Computed values

product adduct in the gas-phase ligand-exchange reaction of TaBr5 with Al(C2H5)3 to give Ta(C2H5)Br4 and Al(C2H5)2Br, total electron spin 0 | ωB97X-D3(BJ) | r(Al–Br) for the bond made in the reaction 2.43 Å | Mayer bond index of the Al-Br bond that the reaction creates 0.61
product adduct in the gas-phase ligand-exchange reaction of NbBr5 with Al(CH3)2Cl to give NbBr4Cl and Al(CH3)2Br, total electron spin 0 | ωB97X-D3(BJ) | r(Al–Br) for the bond made in the reaction 2.44 Å | Mayer bond index of the Al-Br bond that the reaction creates 0.56
the product complex of the gas-phase ligand exchange NbBr5 + Al(CH3)3 → Nb(CH3)Br4 + Al(CH3)2Br, singlet | ωB97X-D3(BJ) | r(Al–Br) for the bond made in the reaction 2.41 Å | Mayer bond index of the Al-Br bond that the reaction creates 0.62
intermediate in the gas-phase ligand-exchange reaction MoBr4 + Al(CH3)2Cl → MoBr3Cl + Al(CH3)2Br, total spin 1, having the pre-existing bonds as well as the new ones | ωB97X-D3(BJ) | r(Al–Br) for the bond made in the reaction 2.52 Å | Mayer bond index of the Al-Br bond that the reaction creates 0.44
gaseous AlBr3(C2H4), name: tribromo(ethylene)aluminium | ωB97X-D3(BJ) | Al–Br distance (center to ligand) 2.252 Å | Al–C distance (center to ligand) 2.541 Å | smallest angle subtended at aluminum by two bonded bromine atoms 116 degrees | largest Br–Al–Br bond angle 117 degrees | smallest Br-Al-C2H4 angle 97 degrees | largest Br-Al-C2H4 angle 102 degrees
product adduct in the gas-phase ligand-exchange reaction of TiBr4 with Al(CH3)3 to give Ti(CH3)Br3 and Al(CH3)2Br, total electron spin 0 | ωB97X-D3(BJ) | r(Al–Br) for the bond made in the reaction 2.43 Å | Mayer bond index of the Al-Br bond that the reaction creates 0.59